Calculated properties

Formula, Space group, System, Method, Result, experiment
CuNaTe, Pnma, -, r2SCAN+rVV10, density 5.54 g/cm3; crystal binding energy relative to isolated atoms 3.15 eV/atom, -
Ca₃TeO₆, R3, -, r2SCAN meta-GGA, density 4.27 g/cm3; E_hull (compound itself excluded from the hull) 32 meV atom⁻¹; crystal binding energy relative to isolated atoms 5.14 eV/atom, -
Ir₆Nb₃Lu₅B₄, Pmmm, -, r2SCAN meta-GGA, density 14.28 g/cm3; E_hull (compound itself excluded from the hull) 56 meV atom⁻¹; crystal binding energy relative to isolated atoms 6.89 eV/atom; N(EF) 0.37 per eV per atom, -
Ni₄MnZr, F4̄3m, -, r2SCAN meta-GGA, density 8.24 g/cm3; E_hull (compound itself excluded from the hull) -7 meV atom⁻¹; crystal binding energy relative to isolated atoms 4.97 eV/atom; N(EF) 0.61 per eV per atom, -
Rb4VO3Br2, Cmcm, -, r2SCAN+U, density 3.34 g/cm3; E_hull (compound itself excluded from the hull) 114 meV atom⁻¹, -
CuLiO, Cmme, -, r2SCAN meta-GGA, density 4.73 g/cm3; E_hull (compound itself excluded from the hull) 41 meV atom⁻¹; crystal binding energy relative to isolated atoms 4.03 eV/atom, -
LuCoGa5, P4/mmm, -, DFT (PBE), density 8.15 g/cm3; E_hull (compound itself excluded from the hull) -16 meV atom⁻¹; crystal binding energy relative to isolated atoms 3.62 eV/atom; N(EF) 0.31 per eV per atom, -
GdS₂, P2₁/c, -, DFT (PBE), density 5.91 g/cm3; E_hull (compound itself excluded from the hull) 0 meV atom⁻¹, GdS2 (phase not stated): density = 5.9 g/cm³ (pycnometry)
Co₂SiSe₄, I4̄, -, r2SCAN+rVV10, density 4.98 g/cm3; E_hull (compound itself excluded from the hull) 52 meV atom⁻¹; crystal binding energy relative to isolated atoms 4.02 eV/atom, -
In₂Au₂Sr, Pnma, -, r2SCAN meta-GGA, density 9.53 g/cm3; E_hull (compound itself excluded from the hull) -15 meV atom⁻¹; crystal binding energy relative to isolated atoms 3.33 eV/atom; N(EF) 0.43 per eV per atom, -
PtSc₂, Fddd, -, DFT (PBE), density 7.59 g/cm3; E_hull (compound itself excluded from the hull) 97 meV atom⁻¹; crystal binding energy relative to isolated atoms 5.47 eV/atom; N(EF) 1.13 per eV per atom, -
Ta12Os4PdSe2, I4/mmm, -, r2SCAN+rVV10, density 16.18 g/cm3; E_hull (compound itself excluded from the hull) 167 meV atom⁻¹; crystal binding energy relative to isolated atoms 7.90 eV/atom; N(EF) 0.85 per eV per atom, -
Fe₄O₃Br₆, R3m, -, DFT (PBE), density 2.42 g/cm3; E_hull (compound itself excluded from the hull) 62 meV atom⁻¹; crystal binding energy relative to isolated atoms 3.60 eV/atom, -
Mg₂CeSi₂, P4/mmm, -, r2SCAN meta-GGA, density 3.88 g/cm3; E_hull (compound itself excluded from the hull) -12 meV atom⁻¹; crystal binding energy relative to isolated atoms 3.83 eV/atom; N(EF) 0.62 per eV per atom, -
Ti₂C₃, I4̄3d, -, DFT (PBE), density 4.61 g/cm3; E_hull (compound itself excluded from the hull) 531 meV atom⁻¹; crystal binding energy relative to isolated atoms 6.96 eV/atom; N(EF) 0.52 per eV per atom, -
SnPt₂GeTe₂, P1̄, -, r2SCAN+rVV10, density 10.20 g/cm3; E_hull (compound itself excluded from the hull) 31 meV atom⁻¹; crystal binding energy relative to isolated atoms 4.64 eV/atom; N(EF) 0.08 per eV per atom, -
Mg3TeO6, R-3, -, r2SCAN meta-GGA, density 4.47 g/cm3; E_hull (compound itself excluded from the hull) -49 meV atom⁻¹; crystal binding energy relative to isolated atoms 4.78 eV/atom, "density = 4.45 g/cm³ (single crystal, X-ray density, X-ray diffraction)"
Fe₂Mn₂B, Pbcm, -, r2SCAN meta-GGA, density 6.94 g/cm3; crystal binding energy relative to isolated atoms 4.45 eV/atom; N(EF) 0.667 per eV per atom, -
BaBi2S4, Cmc21, -, DFT (PBE), density 5.77 g/cm3; E_hull (compound itself excluded from the hull) 24 meV atom⁻¹; crystal binding energy relative to isolated atoms 3.64 eV/atom, -
RbCdZrF7, P21/m, -, r2SCAN meta-GGA, density 4.82 g/cm3; E_hull (compound itself excluded from the hull) 45 meV atom⁻¹; crystal binding energy relative to isolated atoms 4.76 eV/atom, -
UAcRb₂Se₄, R3̄m, -, DFT (PBE), density 5.72 g/cm3; E_hull (compound itself excluded from the hull) 22 meV atom⁻¹; crystal binding energy relative to isolated atoms 4.24 eV/atom; N(EF) 0.57 per eV per atom, -
Ba3Al2Si3, P-62m, -, DFT (PBE), density 3.75 g/cm3; E_hull (compound itself excluded from the hull) 82 meV atom⁻¹; crystal binding energy relative to isolated atoms 3.60 eV/atom; N(EF) 0.43 per eV per atom, -
PtPoO₄, P2₁/m, -, r2SCAN+rVV10, density 8.93 g/cm3; E_hull (compound itself excluded from the hull) 102 meV atom⁻¹; crystal binding energy relative to isolated atoms 4.14 eV/atom, -
SrAuP, P63/mmc, -, r2SCAN meta-GGA, density 7.55 g/cm3; crystal binding energy relative to isolated atoms 3.92 eV/atom; N(EF) 0.04 per eV per atom, -
UNa₂F₆, P1̄, -, r2SCAN+U, density 5.71 g/cm3, "UNa2F6 (α, cubic fluorite, Fm-3m): density = 5.08 g/cm³ (X-ray diffraction)"
WNbK₂O₆, Fm3̄m, -, DFT (PBE), density 5.89 g/cm3; E_hull (compound itself excluded from the hull) 19 meV atom⁻¹; crystal binding energy relative to isolated atoms 5.92 eV/atom; N(EF) 0.17 per eV per atom, -
WVGaO₆, P4₂nm, -, DFT (PBE), density 6.92 g/cm3; E_hull (compound itself excluded from the hull) 63 meV atom⁻¹; crystal binding energy relative to isolated atoms 5.96 eV/atom; N(EF) 0.37 per eV per atom, -
IrAsI, P3̄m1, -, r2SCAN+D4, density 9.04 g/cm3; E_hull (compound itself excluded from the hull) 148 meV atom⁻¹, -
ArTlTaCl6, F-43m, -, r2SCAN+rVV10, density 4.39 g/cm3; E_hull (compound itself excluded from the hull) 12 meV atom⁻¹; crystal binding energy relative to isolated atoms 3.48 eV/atom, -
MoNbZr₂, Cmmm, treated as non-magnetic, r2SCAN meta-GGA, density 7.95 g/cm3; crystal binding energy relative to isolated atoms 5.72 eV/atom; N(EF) 1.31 per eV per atom, -
FeCr₃B₂, Fdd2, treated as non-magnetic, DFT (PBE), density 7.06 g/cm3; crystal binding energy relative to isolated atoms 5.33 eV/atom; N(EF) 0.87 per eV per atom, -
Al₂BeSiN₄, Pc, -, r2SCAN meta-GGA, density 3.27 g/cm3; E_hull (compound itself excluded from the hull) 19 meV atom⁻¹; crystal binding energy relative to isolated atoms 5.85 eV/atom, -